formula, case, functional, remark, energy of the substitutional Y above the most stable state of Y there [eV], energy of the pair of substitutional Y and a vacancy on Rh sites above the most stable state of Y there [eV]
Y diffusion along the coincidence interface of Rh(111) with O-terminated α-quartz SiO2(0001), "matched at 13:4 surface cells, rotated by 13.9°, SiO2 strained by -1.5% and -1.5%", RPBE, the same calculation in r2SCAN missed its lab check; an idealized interface, 0.73, 0.00